crystal, symmetry, case, method, remark, result
Zr(CH3)2Cp adsorbed on Al-terminated D023-ZrAl3(110), -, -, RPBE//rev-vdW-DF2, the same calculation in rev-vdW-DF2 missed its lab check, "formation energy, ΔE_form, using solid Zr, CH4 gas and H2 gas as references 6.38 eV"
interstitial Pd in amorphous W36Si14N50, -, "relaxed from the largest voids, mean over sites", RPBE on r2SCAN geometries, "not checked against measurements; a learned potential made the glass; an estimate, as the glass settled further at some sites", solution energy relative to bulk Pd 0.72 eV
amorphous InZnO_x (In/Zn = 5/1), -, "O atom (bonded to 2 In and 2 Zn; 3.18 Å from the defect) at interstitial H (charge -1; as H on metal; nearest metals In at 1.9 Å, In at 2.0 Å, In at 2.9 Å, In at 3.1 Å and In at 3.3 Å)", r2SCAN, such values missed their lab check; a learned potential made the glass; usually not the lowest form at this charge; includes a lasting rearrangement of the glass, NQCC C_Q for ¹⁷O 3.68 MHz; electric-field-gradient (EFG) asymmetry η 0.47
AlSb, F-43m, "recoiling Al atom, bonded to 4 Sb, 144-atom cell at 0 K, kicked along [-1 -0.72 0.65], 11° from pointing at a bonded neighbour, on a line that passes 0.5 Å from the Sb atom 2.6 Å ahead", r2SCAN molecular dynamics, "not checked against measurements; run without spin, though a magnetic state lies lower", stored defect energy after relaxation (18.8 eV PKA) 4.35 eV
volume diffusion of zirconium in iridium, -, -, r2SCAN, this method missed its lab check, energy penalty for substitutional occupancy by Zr relative to its most stable state there 0.00 eV; energy of the Zr_Ir–V_Ir pair relative to the most stable Zr state there 1.48 eV
Si–C bond cleavage in the low-k organosilicate cluster model Si(OH)F2–CH3 by F⁻ with NH4⁺ in aqueous solution, -, "3 further explicit waters, etchant at 1 mol/L, its parts already together, associative path", PBE0-D3(BJ)/SMD//B3LYP-D4, this method missed its lab check, "ΔG(INT3, adduct) vs. separated reactants at 25 °C 66.4 kJ mol⁻¹; Gibbs energy of the fourth transition state relative to the separated reactants (Si-C breaks and H transfer, 25 °C) 153.0 kJ/mol; G(product complex) − G(separated reactants) at 25 °C -83.7 kJ mol⁻¹"
wurtzite GaN, P63mc, "Cd on Ga's site next to Mg on Ga's site, charge -1, spin 1/2, about Cs symmetry, nucleus: Ga with 4 N at 1.92 to 1.97 Å, 4.43 Å from the atom with the most spin, mean of 2 alike", r2SCAN on HSE06 geometries, the isotropic part lacks core polarization; in a test radical the isotropic part was over 25% off the all-electron value, Fermi contact term for ⁶⁹Ga -13.3 MHz; axial hyperfine coupling constant b of ⁶⁹Ga (with A∥ = a + 2b) 1.07 MHz
reaction Ni(iPr-dad)2(g) → Ni(s) + 8 C(s) + 2 N2(g) + 8 CH4(g), -, "iPr-dad: 1,4-diisopropyl-1,4-diazabutadiene", r2SCAN+rVV10//rev-vdW-DF2, "this method missed its lab check, putting depositions too far uphill", electronic reaction energy ΔEr -4.63 eV; ΔG at 200 °C with each gas at 1 bar -11.39 eV; ΔG at 300 °C with each gas at 1 bar -12.64 eV; ΔG at 400 °C with each gas at 1 bar -13.86 eV
wurtzite AlN, P6_3mc, "complex formed by zirconium replacing aluminum and an aluminum vacancy, charge 0, spin 1, about Cs symmetry, nucleus: Zr with 5 N at 1.95 to 2.57 Å, part of the defect, 4.27 Å from the atom with the most spin", PBEsol on HSE06 geometries, the isotropic part lacks core polarization, Zr-91 spin-dipolar hyperfine constant A_dip (A∥ = A_iso + 2A_dip) -0.73 MHz
TiSi2, Cmcm, "cobalt diffusing by the vacancy mechanism, on Ti's site, paired with a vacancy of Ti, axes a < c < b, rich limits set by the pure elements or spontaneous vacancies, ignoring other compounds", r2SCAN, this method missed its lab check; an upper bound; a lower path may be missing; diffusion in real samples may be far faster, diffusion activation energy at the equilibrium vacancy concentration under Ti-rich conditions 6.41 eV; diffusion activation energy at the equilibrium vacancy concentration under Si-rich conditions 5.00 eV
alpha-SnO, P4/nmm, "vacancy of O, net spin 0 μB at charge +2 and 1 μB at charge +1", r2SCAN, one charge is never the lowest (negative U); this method missed its lab check, ε(+2/+1) − Ev 0.10 eV; Ec − ε(+2/+1) 0.26 eV
O interstitial in 2:3:1 (In:Ga:Zn) amorphous In-Ga-Zn oxide, -, "at a site where it rests at charge 0 as a peroxide ion, with O bonded to Ga at 1.97 Å, In at 2.33 Å, In at 2.57 Å, and O bonded to In at 2.28 Å, In at 2.43 Å", HSE06, "a learned potential made the glass; not checked against measurements, and a related check on crystals missed; the RPA puts such levels lower in energy; one site in one model", Ec − ε(0/-2) 1.19 eV